DFT results

[r2SCAN with HSE06 band edges] AsGa, Co interstitial defect, defect formation energy minimized over growth conditions (remark: further charges may be stable): formation energy with Fermi level at valence band top (charge +2) = 1.82 eV, formation energy with Fermi level at valence band top (charge +1) = 1.25 eV, formation energy with Fermi level at valence band top (charge -1) = 4.39 eV
[r2SCAN with HSE06 band edges] As2SrZn2 (space group No. 164), As vacancy, defect formation energy minimized over growth conditions (remark: further charges may be stable): formation energy with Fermi level at valence band top (charge -3) = 5.20 eV
[r2SCAN+rVV10 with HSE06 band edges] BaS2 (space group No. 15), O at the S position, defect formation energy minimized over growth conditions (remark: further charges may be stable): formation energy with Fermi level at valence band top (charge +1) = 1.32 eV, formation energy with Fermi level at valence band top (charge 0) = 1.93 eV
[r2SCAN with HSE06 band edges] K-phase NO2SiY (space group No. 15), C at the O position, at (0.16, 0.48, 0.7), Wyckoff 8f, defect E_form minimized over allowed chemical potentials (remark: By its imaginary polar vibration the perfect crystal would distort at 0 K, and these numbers are for the undistorted form): formation energy with Fermi level at valence band top (charge +4) = -4.30 eV, formation energy with Fermi level at valence band top (charge +3) = -2.90 eV, formation energy with Fermi level at valence band top (charge +2) = -1.31 eV, formation energy with Fermi level at valence band top (charge +1) = 0.97 eV, formation energy with Fermi level at valence band top (charge -1) = 6.89 eV, formation energy with Fermi level at valence band top (charge -2) = 9.90 eV
[r2SCAN with HSE06 band edges] ordered Mg0.25Zn0.75Se (space group No. 121), Zn-on-Se antisite, defect formation energy minimized over growth conditions: formation energy with Fermi level at valence band top (charge +2) = -0.13 eV, formation energy with Fermi level at valence band top (charge +1) = 1.28 eV, formation energy with Fermi level at valence band top (charge 0) = 2.89 eV, formation energy with Fermi level at valence band top (charge -1) = 5.31 eV, formation energy with Fermi level at valence band top (charge -2) = 8.37 eV
[r2SCAN+rVV10 with HSE06 band edges] Ba2S4Ti (space group No. 62), interstitial Ti, defect formation energy minimized over growth conditions (remark: From another starting structure this defect rearranged the whole cell, so a lower form exists, its energies are upper limits, and its levels may be wrong): formation energy with Fermi level at valence band top (charge +4) = -2.38 eV, formation energy with Fermi level at valence band top (charge +3) = -1.85 eV, formation energy with Fermi level at valence band top (charge +2) = -0.63 eV, formation energy with Fermi level at valence band top (charge +1) = 1.43 eV, formation energy with Fermi level at valence band top (charge 0) = 4.16 eV, formation energy with Fermi level at valence band top (charge -1) = 6.47 eV
[r2SCAN with HSE06 band edges] Ba2Si3O8 (space group P21/c), O vacancy, site 4e at 0.23 0.23 0.48, in the growth that favours it most (remark: further charges may be stable): formation energy with Fermi level at valence band top (charge +1) = -1.88 eV, formation energy with Fermi level at valence band top (charge 0) = 1.20 eV
[r2SCAN with HSE06 band edges] BF2KO (space group No. 14), O vacancy, Wyckoff position 4e (0.14, 0.24, 0.63), at the chemical potential limit most favorable to the defect (remark: further charges may be stable): formation energy with Fermi level at valence band top (charge +2) = -5.05 eV, formation energy with Fermi level at valence band top (charge +1) = -1.65 eV, formation energy with Fermi level at valence band top (charge 0) = 1.44 eV
[r2SCAN with HSE06 band edges] K2O4U (space group No. 139), H interstitial defect, defect formation energy minimized over growth conditions: formation energy with Fermi level at valence band top (charge +1) = -1.52 eV, formation energy with Fermi level at valence band top (charge 0) = 0.93 eV, formation energy with Fermi level at valence band top (charge -1) = 5.76 eV
[r2SCAN with HSE06 band edges] CsBa2Ta3O10 (space group P4/mmm), interstitial H, in the growth that favours it most: formation energy with Fermi level at valence band top (charge +1) = -2.20 eV, formation energy with Fermi level at valence band top (charge 0) = 1.17 eV
[r2SCAN with HSE06 band edges] TiSi2O6 (space group C2/c), P on Si's site, in the growth that favours it most: formation energy with Fermi level at valence band top (charge +1) = -3.83 eV, formation energy with Fermi level at valence band top (charge 0) = 0.39 eV
[r2SCAN+rVV10 with HSE06 band edges] AuBr4Rb (space group No. 14), Br vacancy, 4e site (0.46, 0.7, 0.33), in equilibrium with the decomposition products of the host: formation energy with Fermi level at valence band top (charge +1) = 0.14 eV, formation energy with Fermi level at valence band top (charge 0) = 1.01 eV, formation energy with Fermi level at valence band top (charge -1) = 3.02 eV
[r2SCAN with HSE06 band edges] CuOSeY (space group No. 129), H interstitial defect, defect formation energy minimized over growth conditions: formation energy with Fermi level at valence band top (charge +1) = 1.12 eV, formation energy with Fermi level at valence band top (charge 0) = 2.17 eV, formation energy with Fermi level at valence band top (charge -1) = 3.35 eV
[r2SCAN with HSE06 band edges] Ca5O6Zn (space group No. 12), Ca vacancy, 2a (0, 0, 0), allowed μ_i giving the lowest defect ΔH_f (remark: further charges may be stable): formation energy with Fermi level at valence band top (charge +2) = 1.88 eV, formation energy with Fermi level at valence band top (charge +1) = 2.86 eV, formation energy with Fermi level at valence band top (charge 0) = 3.58 eV, formation energy with Fermi level at valence band top (charge -1) = 3.83 eV, formation energy with Fermi level at valence band top (charge -2) = 4.95 eV
[r2SCAN with HSE06 band edges] AlAsO4 (space group No. 152), Si at the As position, defect formation energy minimized over growth conditions (remark: further charges may be stable): formation energy with Fermi level at valence band top (charge 0) = 1.57 eV, formation energy with Fermi level at valence band top (charge -1) = 4.41 eV
[r2SCAN+rVV10 with HSE06 band edges] chalcopyrite InAlAs2 (space group I-42d), Al vacancy, in the growth that favours it most (remark: further charges may be stable): formation energy with Fermi level at valence band top (charge +1) = 1.90 eV, formation energy with Fermi level at valence band top (charge 0) = 3.04 eV, formation energy with Fermi level at valence band top (charge -1) = 3.77 eV, formation energy with Fermi level at valence band top (charge -2) = 4.35 eV, formation energy with Fermi level at valence band top (charge -3) = 5.52 eV